DFT results

| crystal | case | functional | remark | result |
|---|---|---|---|---|
| H⁻ + HfH3⁺ ion-pair channel of gas-phase HfH4 under electron impact | - | CCSD(T)//ωB97X-D3(BJ) | not checked against measurements | thermochemical threshold energy at 0 K 9.97 eV |
| clean Mo(110) | ordered monolayer of the amine C8H19N (R-NH2 → RNH2*, R = octyl), areal density 4.77 nm⁻², 1-molecule supercell | BEEF-vdW on rev-vdW-DF2 geometries | this kind of calculation missed its lab check; such changes were mostly too negative | change in work function on coating -2.65 eV |
| V_O in a-InGaZnO4 (cooling rate 3 K/ps) | E_F = E_CBM, μ = ½E(O2) | HSE06 (relaxed in HSE06) | a learned potential made the glass; not checked against measurements | standard deviation over sites of the formation energy (charge +2) 0.79 eV |
| SiF4 on Co/Si-terminated CoSi2(110) | - | r²SCAN+rVV10//rev-vdW-DF2 | the same calculation in rev-vdW-DF2 missed its lab check on binding energies | harmonic free energy of adsorption at 10 Pa (200 °C) 0.77 eV; harmonic free energy of adsorption at 10 Pa (300 °C) 0.98 eV; harmonic free energy of adsorption at 10 Pa (400 °C) 1.18 eV |
| gaseous Zn(OtBu)2 | name: bis(tert-butoxo)zinc | binary-encounter-Bethe (BEB) theory on Hartree-Fock orbitals with an ωB97M-V threshold | not checked against measurements | electron-impact ionization rate coefficient (Maxwellian electrons, kT = 2 eV) 4.2e-16 m³/s; electron-impact ionization rate coefficient (Maxwellian electrons, kT = 3 eV) 3.7e-15 m³/s; electron-impact ionization rate coefficient (Maxwellian electrons, kT = 5 eV) 2.7e-14 m³/s; electron-impact ionization rate coefficient (Maxwellian electrons, kT = 10 eV) 1.6e-13 m³/s |
| Zn-doped tetragonal (P42/nmc) Hf0.5Zr0.5O2 with Zn on 3.12% of cation sites and compensating vacancies on 1.56% of O sites | ε_xx = ε_yy = -2% referred to the polar phase's (111) plane, this phase's own lowest-energy orientation, one SQS realization, Zr16Hf15ZnO63 | DFT (r2SCAN) | the same calculation in r2SCAN+rVV10 missed its lab check; the tetragonal cell is distorted, and is tetragonal only on average | mean static permittivity (at fixed strain) 29.8; static permittivity normal to the film (at fixed strain, with its fourfold axis at about 55° to the film's normal) 28.3; lowest principal static permittivity (at fixed strain) 17.6; middle principal static permittivity (at fixed strain) 33.0; highest principal static permittivity (at fixed strain) 38.9 |
| Ga2O3 (amorphous) | Ga atom (neighbours O at 1.86, 1.89, 1.93, 1.96 and 2.00 Å; nearest metal Ga at 2.86 Å; 3.91 Å from the defect) at interstitial H (charge +1; as a hydroxyl; nearest metals Ga at 2.2 Å, Ga at 2.3 Å, Ga at 2.6 Å, Ga at 2.9 Å and Ga at 2.9 Å) | LAK on r²SCAN geometries | such values missed their lab check; a learned potential made the glass; includes a lasting rearrangement of the glass | quadrupole coupling C_Q of ⁷¹Ga -20.8 MHz; field-gradient asymmetry η 0.76 |
| cubic indium oxide | diffusion of interstitial silver, path: the lowest for long-range travel, charge +1 | DFT (r2SCAN) | not checked against measurements | migration barrier at a hydrostatic volume change of -1.5% 1.304 eV; migration barrier at a hydrostatic volume change of +1.5% 1.176 eV; migration barrier at -2% biaxial strain in the (001) plane in the most favourable orientation 1.220 eV; migration barrier at +2% biaxial strain in the (001) plane in the most favourable orientation 1.018 eV; migration barrier at -1% strain under uniaxial stress along [110] in the most favourable orientation 1.218 eV; migration barrier at +1% strain under uniaxial stress along [110] in the most favourable orientation 1.226 eV |